At the HSE06 on r2SCAN geometries level, an O atom (bonded to 2 In and 1 Ga; 3.01 Å from the defect) at an O vacancy (charge 0; the missing O was bonded to 2 In and 1 Ga; nearest metals Ga at 1.6 Å, In at 1.8 Å, In at 2.4 Å, Ga at 3.4 Å and In at 3.6 Å) in low-density a-InGaZnO₄ model with ρ = 4.75 g·cm⁻³ (remark: such values missed their lab check; a learned potential made the glass) shows a C_Q(¹⁷O) of 5.05 MHz.